Simulation summary

(11-20)-oriented RuIr surface in P-6m2, 8.1 Å film by LDA (remark: doubtful: it includes the strain energy of another functional's geometry) => γ_surf 3.89 J m⁻²
Cd3SSe2 in I-4m2, (100) surface, 4.3 Å film by GGA-PBE => γ_surf 0.24 J m⁻²
(11-20)-oriented wurtzite gallium arsenide surface, 10.0 Å film by PET-OMAD-S (machine-learned potential) => γ_surf 0.59 J m⁻² [observed: GaAs (zinc-blende, F-43m): surface energy 0.86 J/m² ((110) face)]
(11-20)-oriented InAlP2 surface in R3m, 6.0 Å film by PET-OMAD-S (machine-learned potential) => γ_surf 0.84 J m⁻²
(010)-oriented LaCN2Cl surface in P21/m, 8.0 Å film by GGA-PBEsol => γ_surf 0.67 J m⁻²
(010)-oriented orthorhombic zinc monoarsenide surface, 11.0 Å film by vdW-DF2 (remark: doubtful: it includes the strain energy of another functional's geometry) => γ_surf 0.55 J m⁻²
(010)-oriented monoclinic gallium(III) selenide surface, 5.8 Å film by GGA-PBE (remark: doubtful: it includes the strain energy of another functional's geometry) => γ_surf 0.33 J m⁻²
(001)-oriented AgCu2Sn surface in Cmcm, 6.6 Å film by r²SCAN => γ_surf 0.94 J m⁻²
(010)-oriented chalcostibite-type copper antimony diselenide surface, 6.1 Å film by SevenNet-l3i5 (machine-learned potential) => γ_surf 0.20 J m⁻²
(11-20)-oriented BaSn5 surface in P6/mmm, 8.0 Å film by GGA-PBEsol => γ_surf 0.56 J m⁻²
(010)-oriented In2GaP3 surface in Imm2, 18.2 Å film by r²SCAN => γ_surf 0.76 J m⁻²
(110)-oriented chalcopyrite copper indium sulfide surface, 3.9 Å film by revPBE => γ_surf 0.29 J m⁻²
MgSb2O6 in P42/mnm, (100) surface, 7.1 Å film by PET-OMat-S+D3(BJ) (machine-learned potential) => γ_surf 1.53 J m⁻²
(010)-oriented SnSiO4 surface in Cmmm, 6.4 Å film by GGA-PBE (remark: doubtful: it includes the strain energy of another functional's geometry) => γ_surf 0.88 J m⁻²
low cristobalite (silica), (001) facet, 10.6 Å film by r²SCAN (remark: doubtful: it includes the strain energy of another functional's geometry) => γ_surf 2.16 J m⁻² [observed: SiO2 (phase not stated): mean surface energy 0.287 J/m² (surface free energy in vacuo)]
(100)-oriented TiVO4 surface in Pmn21, 5.6 Å film by PBE+U (remark: doubtful: it includes the strain energy of another functional's geometry) => γ_surf 0.38 J m⁻²
(110)-oriented chalcopyrite silver gallium sulfide surface, 10.0 Å film by PET-OMAD-S+D3(BJ) (machine-learned potential) => γ_surf 0.68 J m⁻²
(010)-oriented In4P3As surface in Cm, 10.5 Å film by r²SCAN => γ_surf 0.60 J m⁻²
(11-20)-oriented InAuNiSn surface in P3m1, 6.3 Å film by GGA-PBE => γ_surf 0.80 J m⁻²
(100)-oriented NbIrSi surface in Pnma, 9.6 Å film by MACE-MPA-0 (machine-learned potential) => γ_surf 2.93 J m⁻²
zinc-blende BP in F-43m, (110) surface, 11.2 Å film by r²SCAN => γ_surf 2.10 J m⁻²
β-Y2Si2O7 in C2/m, (110) surface, 16.3 Å film by GGA-PBEsol (remark: doubtful: it includes the strain energy of another functional's geometry) => γ_surf 1.18 J m⁻²
LaCoSi in P4/nmm, (100) surface, 8.0 Å film by GGA-PBEsol => γ_surf 1.29 J m⁻²
(11-20)-oriented In3As2Sb surface in P3m1, 4.4 Å film by LDA (remark: doubtful: it includes the strain energy of another functional's geometry) => γ_surf 0.51 J m⁻²
(11-20)-oriented LuCoTeSe surface in P3m1, 3.7 Å film by LDA => γ_surf 0.73 J m⁻²
zinc-blende GaP in F-43m, (110) surface, 9.7 Å film by CHGNet 0.3.0 (machine-learned potential) => γ_surf 0.42 J m⁻² [observed: surface energy 0.94 J/m² ((110) face, fracture energy, fracture experiments)]
(010)-oriented LiInF4 surface in Pbcn, 5.9 Å film by GGA-PBEsol => γ_surf 0.41 J m⁻²
Na2La2Sb2O in Imm2, (100) surface, 4.7 Å film by GGA-PBE => γ_surf 0.44 J m⁻²
(0001)-oriented scandium oxide surface in R-3c, 4.7 Å film by revPBE (remark: doubtful: it includes the strain energy of another functional's geometry) => γ_surf 1.34 J m⁻²
monteponite (cadmium oxide), (001) facet, 7.1 Å film by SevenNet-0 (machine-learned potential) => γ_surf 0.53 J m⁻² [observed: CdO (Fm-3m): mean surface energy 0.5 J/m² (rough surface enthalpy from heat of dissolution of powder, heat of solution calorimetry)]
WP2 in Cmc21, (010) surface, 11.1 Å film by revPBE (remark: doubtful: it includes the strain energy of another functional's geometry) => γ_surf 1.30 J m⁻²
(10-10)-oriented L11 NiCu surface in R-3m, 5.7 Å film by GGA-PBEsol => γ_surf 2.34 J m⁻²